DFT results

When the reaction Ru(C6H6)(chd)* → Ru(cyclo[CCHCHCHCHCH])(chd)* + H* on Ru(10-15) precovered with 11.8 H per nm² (1.69 nm² cell, chd: 1,3-cyclohexadiene) is calculated with rev-vdW-DF2 (remark: this method missed its lab check on clean surfaces' barriers; an adsorbate's ring lies on the surface, and has nearly left its metal), the activation barrier relative to the adsorbed reactant is 0.82 eV.
When the reaction SiH3N(CH3)2* → N(CH3)2* + SiH3* on Si-terminated CoSi2(111) precovered with 3.6 N(CH3)2 per nm² (in-plane cell area 1.12 nm²) is calculated with RPBE//rev-vdW-DF2 (remark: the barrier may be too high, as the path starts above the reactants' lowest state; the layer rearranges into a higher form than its reference, and a lower one may exist; the path may rise further; a lower path may have been missed; only an estimate, as no saddle converged; the reactant is unbound in this method, so this means little), the activation barrier relative to the adsorbed reactant is 2.53 eV.
We ran rev-vdW-DF2 on the dissociation of adsorbed HCOOH into adsorbed CHOH and O on PF3-precovered Ir(111) (2.9 PF3 per nm²) (in-plane cell area 1.03 nm²) (remark: this method missed its lab check on clean surfaces' barriers) and found that its activation barrier relative to the adsorbed reactant is 0.98 eV, its activation energy of the reverse reaction from the separately adsorbed products is 0.74 eV and its difference in gas-referenced transition-state energy between the covered and clean surfaces (covered − clean) is 0.06 eV.
We ran optB88-vdW//rev-vdW-DF2 on the reaction Ni(EtCp)* → Ni* + (EtCp)* on Al-terminated Ni2Al3(10-11) (remark: the same calculation in rev-vdW-DF2 missed its lab check; the surface itself rearranges; DFT didn't follow the whole path) and found that its activation barrier relative to the adsorbed reactant is 1.72 eV.
We ran RPBE//rev-vdW-DF2 on the reaction Mo((CH3)3CN)2(N(CH3)2)2* → Mo((CH3)3CN)2(N(CH3)2)* + N(CH3)2* on Mo(110) precovered with 5.7 CH3 per nm² (1.75 nm² cell) (remark: the saddle has no imaginary mode on a rigid slab; getting through the layer probably has a higher barrier; the reactant is unbound in this method, so this means little) and found that its activation barrier relative to the adsorbed reactant is 4.31 eV.
When I abstraction from adsorbed Al(CH3CH(CH2)CH3)3I, yielding Al(CH3CH(CH2)CH3)3* + I*, on the Al-terminated (110) surface of D023 ZrAl3 is calculated with RPBE//rev-vdW-DF2 (remark: an adsorbate has partly split; a reactant or product has no intact minimum), the activation barrier relative to the adsorbed reactant is 0.71 eV.
When the reaction Al(CH3)2Cl* → Al(CH3)2* + Cl* on Al-terminated θ-CuAl2(001) precovered with 2.2 Me-amd per nm² (1.83 nm² cell, Me-amd: N,N'-dimethylacetamidinate) is calculated with RPBE//rev-vdW-DF2 (remark: the layer rearranges into a lower form than its reference; the layer has a lower arrangement that the search missed; counts from the reactant's rearranged layer; the top may be too high, as its layer is in a higher form than the reactant's), the activation barrier relative to the adsorbed reactant is 0.44 eV.
We ran r2SCAN+rVV10//rev-vdW-DF2 on the cleavage of adsorbed SiBrI3 into adsorbed SiI3 and one Br adatom on the Si-terminated (021) face of TiSi2 in the C49 structure (lattice constants ordered a < c < b) (remark: the same calculation in rev-vdW-DF2 missed its lab check; a lower path, on which other bonds change too, may exist; further bonds break past the saddle) and found that its activation barrier relative to the adsorbed reactant is 0.55 eV and its transition-state energy relative to the gas-phase reactant is -0.04 eV.
When the reaction HMe-amd* → Me-amd* + H* on Al-terminated NiAl(100) (HMe-amd: N,N'-dimethylacetamidine, Me-amd: N,N'-dimethylacetamidinate) is calculated with r2SCAN+rVV10//rev-vdW-DF2 (remark: the same calculation in rev-vdW-DF2 missed its lab check), the activation barrier relative to the adsorbed reactant is 1.23 eV and the transition-state energy relative to the gas-phase reactant is -2.23 eV.
We ran optB88-vdW//rev-vdW-DF2 on the reaction CH* → C* + H* on Al/Ru-terminated RuAl(110) (remark: the same calculation in rev-vdW-DF2 missed its lab check) and found that its activation barrier relative to the adsorbed reactant is 1.00 eV.
When the dissociation of H2O* into OH* and H* on the Si-terminated HfSi(210) surface (lattice parameters b < c < a) is calculated with RPBE//rev-vdW-DF2, the activation barrier relative to the adsorbed reactant is 0.61 eV and the transition-state energy relative to the gas-phase reactant is 0.02 eV.
We ran r2SCAN+rVV10//rev-vdW-DF2 on the reaction CNH2* → NH2* + C* on Al/Cu-terminated η2-CuAl(001) (axes b < c < a) (remark: the same calculation in rev-vdW-DF2 missed its lab check) and found that its activation barrier relative to the adsorbed reactant is 0.81 eV.